wurtzite GaN (P63mc), Ca on Ga's site next to Fe on Ga's site, charge +1, spin 5/2, about Cs symmetry, nucleus: Ca with 4 N at 2.20 to 2.31 Å, part of the defect, 3.2 Å from the atom with the most spin
functional: DFT-HSE06
remark: the ground state is unsure
quadrupole coupling eQVzz/h of ⁴³Ca: -3.54 MHz
field-gradient asymmetry η: 0.70
net spin on the atom (in its Voronoi cell): 0.037 electrons
net s spin on the atom (in its PAW sphere): 0.007 electrons
net p spin on the atom (in its PAW sphere): 0.007 electrons
net d spin on the atom (in its PAW sphere): 0.022 electrons

β-Ga2O3 (C2/m), Be on Ga's site next to Ca on Ga's site, charge -1, spin 1/2, on the Ga site with 4 O at a mean 1.84 Å and the Ga site with 6 O at a mean 2.00 Å, about C1 symmetry, nucleus: Ca with 6 O at 2.15 to 2.35 Å, part of the defect, 2.33 Å from the atom with the most spin
functional: DD-PBE0 on HSE06 geometries
quadrupole coupling eQVzz/h of ⁴³Ca: -3.98 MHz
net spin on the atom (in its Voronoi cell): -0.001 electrons